Calculations on a Si atom (in C4H12N2Si; bonded to 2 N, and to 2 Ru of the surface) of reacted SiH2(NMe2)2 (split into C4H13N2Si (on Ru) and H (on Ru)) on pristine ruthenium (0001) substrate (surface concentration Γ = 0.99 nm⁻²) with PBEsol ΔSCF on r²SCAN+rVV10 geometries (remark: not checked against measurements; other products may be lower) yield a core-level Si 2p3/2 binding-energy shift (relative to Si bonded to 2 H and 2 N in gaseous SiH2(NMe2)2, after adding the adsorbate-free surface's work function) of -1.00 eV.
Calculations on iridium on the silicon site (Ir_Si) in Si2ON2 (Cmc21) with HSE06 hybrid DFT yield a distance between Ir and its nearest neighbor N in the -2 charge state of 1.97 Å, a Δr(Ir) from the lattice site, q = -2 of 0.60 Å, a distance between Ir and its nearest neighbor N in the -3 charge state of 2.02 Å, a Δr(Ir) from the lattice site, q = -3 of 0.67 Å, a distance between Ir and its nearest neighbor N in the -4 charge state of 2.06 Å and a Δr(Ir) from the lattice site, q = -4 of 0.73 Å.
With r²SCAN on r²SCAN+rVV10 geometries, we obtain for a C atom (in C5O5W; bonded to O and W, and to Ni of the surface) of reacted W(CO)6 (split into C5O5W (on Al and Ni) and CO (on Ni)) on clean (110) surface of NiAl (surface concentration Γ = 1.08 nm⁻²) (remark: other products may be lower) a Q_Bader of C (ground state) of 0.42 e, a Bader charge of C with the core hole (hole charge included) of -0.28 e and an adsorbate's uptake of Bader electrons in response to core ionisation (overstates the charge transfer) of 1.08.
With HSE06 hybrid DFT, we obtain for aluminum on the hafnium site (Al_Hf) in monoclinic HfO2 (minimum-energy configuration at every charge state) (remark: not checked against measurements) a minimum eigenvalue of the elastic dipole tensor P(q = -1), electron chemical potential at the VBM (positive for a defect that expands the host) of -14.6 eV, an intermediate principal value of the force dipole tensor (elastic dipole, positive for dilation of the crystal) in the -1 charge state, E_F at the valence band top of -5.7 eV and a highest principal component of the elastic dipole tensor, P_max (charge state -1, Fermi level at the valence band maximum, positive for expansion of the host) of -1.3 eV.